Compound  Symmetry  System  Theory  Remark  Result  observed
Ti$_3$Cu$_2$Al$_2$  I4mm  point defect Pt$_\text{Cu}$ (site 2 of 2), with 25% platinum  optB86b-vdW  -  density of states within about 0.4 eV of the Fermi level 0.763 states/eV per atom  -
ZrSi7C8  P3m1  -  GGA-PBE  -  formation energy -0.16 eV/atom  -
Ge2InSbTe5  P3m1  neutral Sb-on-Te antisite (site 5 of 5), 36-atom cell, from the pure elements  MACE-MPA-0 (machine-learned potential)  doubtful: it includes the strain energy of another functional's geometry  formation energy 0.72 eV  -
Na$_3$LiC$_2$O$_6$  Cm  -  HSE06@PBE  -  calculated band gap 5.62 eV  -
Si$_4$C$_3$Ge  I$\bar{4}$2m  point defect B$_\text{Si}$, 1/16 substitution  GGA-PBE  -  substitution energy 1.45 eV  -
O3-NaCoO$_2$  -  (11$\bar{2}$0) slab, thickness t = 10.1 Å  GGA-PBE  -  ionization potential 3.35 eV  -
AgCu  P4/nmm  -  DFT-LDA  -  density of states within about 0.2 eV of the Fermi level 0.281 states/eV per atom; mean Fermi velocity 10.77 10⁵ m/s  -
α-WB  -  -  DFT-LDA  -  lattice constant a 3.101 Å; lattice constant c 16.78 Å; density 16.03 g/cm³; mean distance to the nearest neighbour 2.083 Å; shortest distance between two atoms 1.868 Å  a = 3.115, c = 16.93 Å (α, MoB type), density = 16 g/cm³ (α, tetragonal, theoretical density)
SnGe$_2$STe$_2$  Cm  (010) slab, thickness t = 8.4 Å  GGA-PBE  -  ionization potential 4.75 eV  -
AlBN2  Cm  (010) surface, 6.8 Å film  GGA-PBEsol  doubtful: it includes the strain energy of another functional's geometry  surface energy 1.78 J/m2  -
CaMg$_3$H$_8$  Immm  -  DFT-LDA  -  calculated widest gap near the Fermi level 2.353 eV; calculated gap between filled and empty levels 2.353 eV  -
CaGe2  P-3m1  (11-20) surface, 6.1 Å film  PET-OMAD-S (machine-learned potential)  -  surface energy 0.73 J/m2  -
Sc$_5$Si$_3$  P6$_3$/mcm  point defect Va$_\text{Sc}^{0}$ (8-fold site), 32-atom host supercell, Sc-rich regime  GGA-PBEsol  -  formation energy 2.90 eV  -
LaMn$_2$Ge$_2$  I4/mmm  (101) slab, thickness t = 7.6 Å  GGA-PBE  -  density of states within about 0.2 eV of the Fermi level 0.741 states/eV per atom; spin polarisation near the Fermi level -10.55 %; largest spin moment on one atom 3.084 μB  -
MgHgSeTe  Cm  -  GGA-PBE  -  volume 31.9 Å³/atom  -
HfZrGeSi$_3$  C2  -  GGA-PBEsol  -  calculated band gap 0.00 eV  -
ScInGa$_2$N$_4$  Pm  point defect C$_\text{N}$ (site 4 of 4), 1/16 substitution  GGA-PBEsol  -  net spin moment of the cell 1 μB; largest spin moment on one atom 0.409 μB  -
LaLuRh6B4  P6/mmm  neutral Rh vacancy (VRh), 36-atom cell  r²SCAN  -  mean outward shift of the defect site's first shell of neighbours 0.006 Å; largest shift of a host atom 0.143 Å  -
Ti$_2$CTe$_2$  I4/mmm  2D sheet, 1-layer slab  rev-vdW-DF2  -  mean distance to the nearest neighbour 2.378 Å; height between the outermost atoms 3.924 Å; lattice constant a 4.128 Å  -
zinc-blende SnC  -  point defect Al$_\text{Sn}$, 1/16 substitution  GGA-PBEsol  -  substitution energy -0.63 eV  -
Ge4Te3S  -  sheet  SCAN  -  calculated band gap 0.92 eV  -
HfSiO4  I41/amd  Zr substituting for Hf, 1 in 6  DFT-LDA  -  lattice constant a 6.535 Å; lattice constant c 5.939 Å; mean distance from the doped site to its 8 nearest neighbours 2.171 Å; change in volume per atom 0.147 %  -
TaNbC$_2$  C2/m  -  GGA-PBEsol  -  density of states within about 0.4 eV of the Fermi level 0.330 states/eV per atom  -
wurtzite AlN  -  -  DFT-LDA  -  calculated widest gap near the Fermi level 4.346 eV; calculated gap between filled and empty levels 4.346 eV  band gap = 6.2 eV (2H, 300 K)